First-principles data

We ran HISS on a (110) film of HfAuAg (about 8 Å thick, with Hg for the outermost Ag) and found that its density of states within about 0.2 eV of the Fermi energy is 0.461 states/eV per atom.
When the In6Ti5Hf(001) surface [Immm] (19.0 Å film) is calculated with optB88-vdW, the density of states within about 0.2 eV of the Fermi energy is 0.966 states/eV per atom.